Simulation summary

When Gd on C's site in 3C-SiC (F-43m) (charge +3, Gd relaxed off the site, no free-carrier scattering) is calculated with r2SCAN + T-matrix and Boltzmann transport (remark: this method missed its lab check on dopants that give free carriers; the defect's scattering is probably a little low; may not be converged in the phonon mesh; rough, as it's largely extrapolated to long waves), the lattice thermal conductivity at 300 K (1e21 defects/cm³) is 34.9 W/(m K).